| Formula | Space group | Case | Method | Remark | Result |
|---|---|---|---|---|---|
| carbon | No. 227 | Zn on a lattice site, charge +1, spin 3/2, about Td symmetry, nucleus: C with 4 C at 1.54 to 1.55 Å, 2.54 Å from the atom with the most spin, mean of 12 alike | HSE06 | - | A_iso(¹³C) 1.80 MHz; dipolar ¹³C hyperfine coupling constant T (A∥ = a_iso + 2T) -0.36 MHz; Voronoi atomic spin population ρ 0.011 electrons; N_s↑ − N_s↓ in the atom's PAW sphere 0.001 electrons; spin-up minus spin-down p occupation in the atom's PAW sphere 0.008 electrons |
| 4H-silicon carbide | No. 186 | defect pair of a Ge-on-Si substitution and a B-on-C substitution, 4H polytype, charge +1, spin 1, on the hexagonal site of Si and the quasi-cubic site of C, about C1 symmetry, nucleus: C with 3 Si at 1.88 to 1.89 Å and 1 Ge at 1.96 Å, 3.18 Å from the atom with the most spin | PBEsol on HSE06 geometries | the ground state is unsure | A_iso(¹³C) 3.64 MHz; dipolar ¹³C hyperfine coupling constant T (A∥ = a_iso + 2T) 4.34 MHz; Voronoi atomic spin population ρ 0.102 electrons |